Calculated properties

## GSFE-curve midpoint (u/b = 0.5, b = 1/6[11-2]) on (111) in random fcc Ir0.5Rh0.5, without solute segregation
DFT (r2SCAN) results
remark: rough
expansion normal to the fault: 0.06 Å